Simulation summary

According to DFT (r2SCAN), Be diffusing by the vacancy mechanism in B2Ta (#191) (substituting for Ta, as a complex with a vacant Ta site) has a Bader atomic charge of beryllium in the transition-state configuration of 1.56 e, a magnetic moment of Be at the transition state of 0 μB, a V_rel (saddle point) of -0.8 Å^3, a minimum Be-B distance at the transition state of 2.01 Å and a minimum Be-Ta distance at the transition state of 2.47 Å. At the DFT (r2SCAN) level, the complex formed by Be substituting for Ga and Zr substituting for Ga (Be_Ga–Zr_Ga) in β-Ga2O3 (charge 0, on the Ga site with 4 O at 1.84 to 1.87 Å and the Ga site with 6 O at 1.94 to 2.08 Å, atom: Be with 4 O at 1.62 to 1.74 Å, part of the defect) shows a net Bader charge on Be in the ground state of 1.75 e.